First-principles data

DFT-r2SCAN run on CoAl6Ge2 [#189] finished: states at the Fermi level = 0.17 per eV per atom
r2SCAN+rVV10 run on La2SiP [#63] finished: states at the Fermi level = 0.42 per eV per atom
DFT-r2SCAN run on Sn3SbAs4 [#65] finished: states at the Fermi level = 0.37 per eV per atom
DFT-r2SCAN run on Ti2Nb5Rh [#55] finished: states at the Fermi level = 1.19 per eV per atom
DFT-r2SCAN run on LaNiIr [#12] finished: states at the Fermi level = 0.44 per eV per atom
r2SCAN+rVV10 run on Ca6SbSe4 [Cmcm] finished: states at the Fermi level = 0.035 per eV per atom
DFT-r2SCAN run on CaPt8P2 [#12] finished: states at the Fermi level = 0.43 per eV per atom
DFT-r2SCAN run on Hf2Ir5Ga [#55] finished: states at the Fermi level = 0.47 per eV per atom
DFT-r2SCAN run on Y2IrGa2 [C2/m] finished: states at the Fermi level = 0.48 per eV per atom
DFT-r2SCAN run on Sc3Sn [#139] finished: states at the Fermi level = 0.95 per eV per atom
DFT-r2SCAN run on Zr4NiCuP2 [#6] finished: states at the Fermi level = 0.65 per eV per atom
DFT-r2SCAN run on SrCu5Au7 [#44] finished: states at the Fermi level = 0.26 per eV per atom
r2SCAN+rVV10 run on SnSbAs2 [#8] finished: states at the Fermi level = 0.39 per eV per atom
DFT-r2SCAN run on Y3Au2Cd3 [#189] finished: states at the Fermi level = 0.73 per eV per atom
r2SCAN+U run on CuAsTeO6 [P-31c] finished: states at the Fermi level = 0.029 per eV per atom
DFT-r2SCAN run on TiMoPt2 [P4/mmm] finished: states at the Fermi level = 0.52 per eV per atom
r2SCAN+rVV10 run on La5SnSe4 [I4/m] finished: states at the Fermi level = 0.47 per eV per atom
r2SCAN+rVV10 run on SrCaCo [#12] finished: states at the Fermi level = 0.55 per eV per atom
DFT-r2SCAN run on NiPd4AlAs [#123] finished: states at the Fermi level = 0.17 per eV per atom
DFT-r2SCAN run on BaIrCu2 [#160] finished: states at the Fermi level = 0.42 per eV per atom
DFT-r2SCAN run on Ni2RuRh [#8] finished: states at the Fermi level = 1.02 per eV per atom
DFT-r2SCAN run on Y2Co2GeSiC [#8] finished: states at the Fermi level = 0.49 per eV per atom
DFT-r2SCAN run on Ca3NiCu8 [#166] finished: states at the Fermi level = 0.46 per eV per atom
DFT-r2SCAN run on CrB-type HfNi finished: states at the Fermi level = 0.56 per eV per atom
DFT-r2SCAN run on La3Ir3Sb4 [#220] finished: states at the Fermi level = 0.70 per eV per atom
DFT-r2SCAN run on MgHfZr2 [R3m] finished: states at the Fermi level = 1.12 per eV per atom
DFT-r2SCAN run on ZrPtAgIn [#216] finished: states at the Fermi level = 0.33 per eV per atom
DFT-r2SCAN run on zirconium (Zr) [#72] finished: states at the Fermi level = 1.05 per eV per atom
r2SCAN+rVV10 run on Fe2Se [#63] finished: states at the Fermi level = 0.47 per eV per atom
DFT-r2SCAN run on La2Cu5Ga [Cmcm] finished: states at the Fermi level = 0.67 per eV per atom
DFT-r2SCAN run on Ba2Pt7Zn12 [#174] finished: states at the Fermi level = 0.33 per eV per atom
r2SCAN+rVV10 run on CaLaAu2Sb2 [#194] finished: states at the Fermi level = 0.34 per eV per atom